Calculations on orthorhombic WMn2B4 in Immm with r2SCAN yield a volume per atom of 9 Å^3/atom.

Calculations on tetragonal ordered Sr0.5Ca0.5FeO2 in P4/mmm with r2SCAN+U+rVV10 yield a volume per atom of 13 Å^3/atom.

With r2SCAN, we obtain for orthorhombic CuFeSeS in Cmm2 a volume per atom of 20 Å^3/atom.

With PBE, we obtain for tetragonal Si7Sb in I-42m a volume per atom of 22 Å^3/atom.